Computed values

crystal & space group & theory & remark & CdSiGeO5–ZnSiGeO5 mixing energy (C2/c endmembers as reference) [meV per atom] \\
\hline
Cd1 Ge2 O10 Si2 Zn1 & C2 & DFT (LDA) & doubtful: it includes the strain energy of another functional's geometry & 30.85 \\